First-principles data

c-boron nitride, chromium substitutional on boron, charge 0, spin 3/2, about C2v symmetry, nucleus: B with 4 N at 1.53 to 1.58 Å, 2.6 Å from the atom with the most spin, mean of 2 alike
functional: HSE06
quadrupole coupling eQVzz/h of ¹¹B: 0.27 MHz
field-gradient asymmetry η: 0.46
net spin on the atom (in its Voronoi cell): 0.012 electrons
net s spin on the atom (in its PAW sphere): 0.003 electrons
net p spin on the atom (in its PAW sphere): 0.007 electrons